Calculated properties

r2SCAN+U+rVV10 predicts that NbMoO2Br4 [C2/c, #15] has a density of 4.23 g/cm³. r2SCAN meta-GGA predicts that CuAlS2 [P-42m] has a density of 3.15 g/cm³, an energy above competing phases of 148 meV/atom and a cohesive energy of 4.17 eV/atom. Experimentally, CuAlS2 (chalcopyrite, I-42d) has a density of 3.47 g/cm³.